[PBEsol] hexagonal Mo3C2Si [P6_3/mmc], substitutional Nb on the Mo site (Nb_Mo) (6-fold site), 1 out of 24: ΔE_sub = -1.6 eV
[optB88-vdW] rhombohedral MgLa2SnO6 [R-3], (11-20) surface plane, 5.7 Å thick (remark: doubtful: it includes the strain energy of another functional's geometry): γ_surf = 1.3 J m-2
[PBEsol] Pt2NiAg, (11-20)-cut slab, about 8 Å thick, with copper in place of the outermost silver: WF = 5.0 eV
[PET-OMat-S (machine-learned potential)] cubic SnZn3S4 [P-43m]: enthalpy of formation = -0.6 eV atom⁻¹
[mBEEF] ScZrTe [P4/nmm], W substituting for Sc, 1 in 8 (remark: doubtful: it includes the strain energy of another functional's geometry): ΔE_sub = 3.9 eV
[HSE06] PdAuSb2, (10-10)-cut slab, about 15 Å thick, with bismuth in place of the outermost antimony: DOS within ~0.2 eV of EF = 0.361 states/eV per atom
[PBEsol] monoclinic Ca2HfPbO6 [P2_1/c], (010) surface plane, 8.7 Å thick: electron affinity χ = 4.7 eV
[LDA] monoclinic PtAu3In2 [C2/m], (100) surface plane, 6.3 Å thick: calculated band-gap energy = 0.0 eV
[PBEsol] rhombohedral MgHgZn2S4 [R3m], (11-20) surface plane, 7.8 Å thick: E_vac − E_VBM = 5.9 eV
[mBJ] 2H-CuAlO2 [P63/mmc], Ge substituting for Cu, 1 in 8: calculated largest energy gap near the Fermi level = 1.202 eV, calculated HOMO-LUMO energy gap ΔEHL = 0.000 eV
[r2SCAN] tetragonal MnAg3S4 [I-42m], (100) surface plane, 8.4 Å thick: mean distance to the closest neighbouring atom = 2.257 Å, slab thickness between the outermost nuclei = 8.650 Å, shortest interatomic distance = 2.077 Å
[mTASK] B1 KBr, (001) surface plane, 13.1 Å thick (remark: doubtful): absorptance of the freestanding film at 589 nm = 0.000 %, absorptance of the freestanding film at 193 nm = 0.004 %
[r2SCAN] W2Mo5 [I4/mmm]: lattice parameter a = 3.156 Å, c-axis lattice parameter = 22.09 Å, density = 12.79 g/cm^3, mean distance to the closest neighbouring atom = 2.732 Å, shortest interatomic distance = 2.730 Å
[r2SCAN] Mg6RhAg [I4/mmm], neutral Rh vacancy, 72-atom cell: average outward relaxation of the first-neighbor shell around the defect = 0.027 Å, maximum atomic displacement in the host lattice = 0.090 Å
[r2SCAN] trigonal ZrNi3Zn2 [P-3m1]: DOS within ~0.4 eV of EF = 0.616 states/eV per atom
[r2SCAN] orthorhombic LuPd2Si [Pnma], (100) surface plane, 7.1 Å thick: DOS within ~0.2 eV of EF = 0.722 states/eV per atom
[r2SCAN] rhombohedral BaNi4O8 [R-3m], substitutional Mg on the Ni site (Mg_Ni) (site 2 of 2), 1 out of 8: DOS within ~0.4 eV of EF = 0.284 states/eV per atom, spin polarization near EF = 30.71 %, net spin magnetic moment per cell = 1.995 μ_B
[HSEsol] SrLa2Cu6 [P6/mmm], (10-10) surface, 12.8 Å film (remark: doubtful: it includes the strain energy of another functional's geometry): γ_surf = 1.2 J m-2
[HSE06] trigonal Sr3RuSb2O6 [P-3m1]: DOS within ~0.4 eV of EF = 0.211 states/eV per atom
[PBEsol+DMFT] chalcopyrite MgSiAs2 [I-42d], Pd substituting for Si, 1 in 16: max. long-lived d moment (PM state) = 0.109 μ_B, largest instantaneous d-electron local moment = 0.738 μ_B
[PBEsol] Y2Pt2Bi [P4/mbm], (100) surface, 15.8 Å film: γ_surf = 1.3 J m-2
[MS0] monoclinic SrV2O6 [C2/m], (010) surface plane, 5.4 Å thick: electron affinity χ = 4.1 eV
[PBEsol] orthorhombic AgCrTiS4 [I2_12_12_1], substitutional As on the S site (As_S) (next to 1 Ag, 2 Cr and 1 Ti), 1 out of 16: net spin magnetic moment per cell = 10.91 μ_B, maximum site-projected spin moment = 2.623 μ_B
[r2SCAN] monoclinic FeCr2Te4 [C2/m], substitutional Bi on the Te site (Bi_Te) (5-fold site), 1 out of 16: DOS within ~0.4 eV of EF = 0.379 states/eV per atom, spin polarization near EF = -2.17 %, net spin magnetic moment per cell = 38.78 μ_B, maximum site-projected spin moment = 3.447 μ_B